{"formula": "monoclinic lead silicide (PbSi5)", "sg": "#12", "xc": "DFT (PBEsol)", "bulk modulus B [GPa]": 75}
{"formula": "orthorhombic molybdenum gallium boride (MoGaB4)", "sg": "#71", "xc": "PET-OMat-S (machine-learned potential)", "bulk modulus B [GPa]": 226}
{"formula": "rhombohedral rubidium beryllium phosphide (Rb4BeP2)", "sg": "#166", "xc": "DFT (PBEsol)", "bulk modulus B [GPa]": 17}
{"formula": "rhombohedral Cu6Se6Te", "sg": "#166", "xc": "DFT (PBEsol)", "bulk modulus B [GPa]": 46}
{"formula": "rhombohedral ordered ZnSe0.75Te0.25", "sg": "#160", "xc": "BEEF-vdW", "bulk modulus B [GPa]": 49}
{"formula": "NbAgCu4", "sg": "F-43m", "xc": "PET-OMAD-S (machine-learned potential)", "bulk modulus B [GPa]": 157}
{"formula": "triclinic AsBr5IInNa2", "sg": "#1", "xc": "PET-MAD-S 1.6 (machine-learned potential)", "bulk modulus B [GPa]": 17}
{"formula": "trigonal sodium calcium lanthanum hydride (NaCaLaH6)", "sg": "#143", "xc": "DFT (PBEsol)", "bulk modulus B [GPa]": 42}
{"formula": "orthorhombic ordered Hg0.8Mg0.2S0.8Te0.2", "sg": "#44", "xc": "PET-MAD-S 1.6 (machine-learned potential)", "bulk modulus B [GPa]": 52}
{"formula": "tetragonal BaAgAl3 intermetallic", "sg": "#107", "xc": "PET-OMAD-S (machine-learned potential)", "bulk modulus B [GPa]": 55}
{"formula": "cubic barium zirconium niobium oxide (Ba2ZrNbO6)", "sg": "#225", "xc": "DFT (LDA)", "bulk modulus B [GPa]": 187}
{"formula": "HgCd2S2Se", "sg": "R3m", "xc": "PET-OMAD-S (machine-learned potential)", "bulk modulus B [GPa]": 56}
{"formula": "cubic nickel indium germanide (Ni4InGe3)", "sg": "#229", "xc": "PET-OMat-S (machine-learned potential)", "bulk modulus B [GPa]": 123}
{"formula": "SbNSe", "sg": "P21/c", "xc": "rVV10", "remark": "doubtful: the cell may not be fully relaxed", "bulk modulus B [GPa]": 8}
{"formula": "cubic Cu6InSn intermetallic", "sg": "#225", "xc": "DFT (PBEsol)", "bulk modulus B [GPa]": 133}
{"formula": "tetragonal TiAgGa2 intermetallic", "sg": "#123", "xc": "DFT (PBEsol)", "bulk modulus B [GPa]": 121}
{"formula": "trigonal BaOSeZn", "sg": "#156", "xc": "DFT (PBEsol)", "bulk modulus B [GPa]": 58}
{"formula": "tetragonal Cs2I4S", "sg": "#139", "xc": "HISS", "bulk modulus B [GPa]": 7}
{"formula": "monoclinic ordered GeBiTe0.5Se2.5", "sg": "#8", "xc": "MACE-MPA-0+D3(BJ) (machine-learned potential)", "bulk modulus B [GPa]": 28}
{"formula": "monoclinic CdHgSe2Te4Zn4", "sg": "#5", "xc": "DFT (PBEsol)", "bulk modulus B [GPa]": 51}
{"formula": "tetragonal ordered Hf0.5Ti0.5Al", "sg": "#123", "xc": "optB88-vdW", "bulk modulus B [GPa]": 109}
{"formula": "InBiSb2Se2Te4", "sg": "Pm", "xc": "rVV10", "bulk modulus B [GPa]": 36}
{"formula": "triclinic Br2Cu2HgI2", "sg": "#1", "xc": "DFT (PBEsol)", "bulk modulus B [GPa]": 19}
{"formula": "Ti3Co2IrAl6", "sg": "Cmmm", "xc": "hybrid DFT (HSE06)", "bulk modulus B [GPa]": 153}